Q: What does DFT (PBEsol) give for Ag solute at the Σ7(0001) twist GB in hcp Ru (0.75 solute atoms per nm²) (remark: the same calculation in r2SCAN missed its lab check)?
A: The lowest segregation energy E_seg,min with respect to the most stable solute site in bulk Ru (negative if bound) is -0.72 eV.